formula; space group; functional; net magnetization [μB per atom]
monoclinic HBr2; P21/c; r2SCAN+rVV10; 0.0
B7Se3; C2/m; r2SCAN+rVV10; 0.0
trigonal Mn3GeO5; P-31m; r2SCAN+U; 0.0
HfTa4As4; I4/m; r²SCAN; 0.0
tetragonal LaBiCo2O6; P4mm; r²SCAN; 0.0
orthorhombic RbScF4; Cmcm; r2SCAN+rVV10; 0.0
orthorhombic Ba2BiF; Cmce; r²SCAN; 0.0
tetragonal TlF; I41/amd; r²SCAN; 0.0